Calculations on the band of the antisymmetric C-H stretch of CH2 bonded to two C (2 modes per cell) at the reacting site after the step O-H* + Ir(MeCp)(chd) → O-Ir(chd)* + MeCpH (chd = 1,3-cyclohexadiene) on α-cristobalite SiO₂(101) with a single-silanol density of 4.9 nm⁻² (1.6 nm² surface cell) with r²SCAN+rVV10 (remark: the product may have lower forms) yield a mean bond distance of the stretching bonds of 1.093 Å and a Cartesian interatomic force constant along the bond of 29.7 eV/Å².

Calculations on the band of the O-H stretch of hydrogen-bonded OH bonded to two Al (the lower in wavenumber of 2 such; 2 modes per cell) at the reacting site before the step O-SiMe3* + TiCl4 → O-TiCl3* + SiMe3Cl (earlier: SiMe3(NMe2) binds at O-H and loses NMe2 as HNMe2) on hydroxylated alpha-Al₂O₃ (0001) carrying 15.3 × 10¹⁴ bridging OH/cm² (1.4 nm² surface cell) with GGA-PBEsol yield a mean bond distance of the stretching bonds of 0.988 Å.